First-principles data

[r2SCAN meta-GGA] Ca2HgI4 (space group R-3m) (remark: doubtful: it includes the strain energy of another functional's geometry): ΔEf = -1.69 eV per atom
[BEEF-vdW] Y2RuF2 (space group I4/mmm), (100) face, film 7.0 angstroms in thickness: DOS within ~0.2 eV of EF = 0.180 states/eV per atom
[HSE06+D3(BJ)] Sn2S3Te (space group P3m1), point defect Vac_S (q = 0) (site 4 of 6), supercell size: 48 atoms, reference: pure elements (remark: doubtful: it includes the strain energy of another functional's geometry): formation energy = 2.15 eV
[DFT (PBEsol)] YB6 (space group Pm-3m), (110) surface, 11.5 Å film: work function φ = 5.22 eV [expt.: YB6 (Pm-3m): work function = 2.22 eV (thermionic emission)]
[DFT (PBEsol)] BaBi2O4 (space group R-3m), sheet, 2-layer: VBM depth below vacuum = 4.42 eV
[r2SCAN+rVV10] Co2Pd3Ni4 (space group C2/m), (001) face, film 11.0 angstroms in thickness: work function φ = 4.88 eV
[HSE06 hybrid DFT] Sn4SiGe5 (space group Cm), Bi substituting for Sn (site 2 of 4), 1 in 12: DOS within ~0.4 eV of EF = 0.149 states/eV per atom
[SevenNet-l3i5 (machine-learned potential)] Ti2In (space group P63/mmc), point defect O_i (q = 0), supercell size: 36 atoms, reference: pure elements (remark: doubtful: the cell, or its vacuum, may be too small for this result): formation energy = -4.27 eV